r²SCAN gives 3C-CSi [F-43m, cubic] a diagonal element of the isotropic on-site force-constant matrix of Si of 26.3 eV/Å².

HSE06 predicts that Si on In's site in zinc-blende InAs [F-43m] (charge +1) has a diagonal element of the isotropic on-site force-constant matrix of Si of 11.0 eV/Å².

r²SCAN predicts that the point defect Si_Be in alpha-BeO (neutral charge state) has an on-site force constant of Si along the softest direction of 24.8 eV/Å², an on-site force constant of Si along the intermediate principal axis of 30.0 eV/Å² and a maximum principal value of the onsite force-constant tensor Φ_ii of the silicon atom of 34.2 eV/Å².